First-principles data

1. Na2Mo3Te3O16 (C2): DFT (r2SCAN) shortest Mo–O bond length 1.72 Å, shortest Te–O bond length 1.86 Å, shortest Na–O bond length 2.33 Å